Within PET-MAD-S 1.6 (machine-learned potential), Ca2Ir2ZnSi [P4mm] is found to have a bulk modulus of 48 GPa.

Within v2-sregTM, rhombohedral AgI<sub>6</sub>InNaY [R3, #146] (-1% (0001) biaxial strain) is found to have a calculated band gap of 2.5 eV.

Within r²SCAN, LiYTe2 [P3m1] is found to have a volume of 31 Å³/atom.

Within rev-vdW-DF2, cubic trilithium nitride (Li<sub>3</sub>N) [Pm-3m, #221] is found to have a formation energy of -0.5 eV/atom. When Li3N (P6/mmm) is measured, the formation enthalpy is -164 kJ/mol.

SnPbGe2Te6 [P312] (+0.5% biaxial strain in the (0001) plane) was studied in LDA, where its volume equals 31 Å³/atom.

monoclinic Nb<sub>2</sub>PtTa<sub>2</sub> [Cm, #8] was studied in RPA@r²SCAN, where its formation energy equals -0.2 eV/atom.

monoclinic GeO<sub>8</sub>Sc<sub>4</sub> [C2/m, #12] was studied in LDA, where its calculated band gap equals 3.2 eV.

tetragonal P<sub>4</sub>Pd<sub>4</sub>Zr<sub>3</sub> [I-42m, #121] was studied in PET-OMAD-S (machine-learned potential) (remark: without LO-TO splitting), where its highest zone-center phonon equals 398 cm-1.

Within HSE06, cubic strontium hexafluorogermanate (SrGeF<sub>6</sub>) [Fm-3m, #225] is found to have a calculated band gap of 8.7 eV.

Within PET-OMAD-S (machine-learned potential), V4ZnC2P [P-6m2] (remark: without LO-TO splitting) is found to have a highest zone-center phonon of 701 cm-1.

CsCl-type nickel monoaluminide (sheared by +4.5% between the [001] and [110] axes) was studied in r²SCAN, where its calculated band gap equals 0.0 eV. As measured, unstrained NiAl (CsCl structure, Pm-3m) has a band gap of 0 eV (metallic, no gap).

rhombohedral Mg<sub>5</sub>S<sub>4</sub>Se [R3m, #160] was studied in MACE-MPA-0 (machine-learned potential), where its lowest optical phonon at the zone centre (negative if imaginary) equals 42.10 cm⁻¹.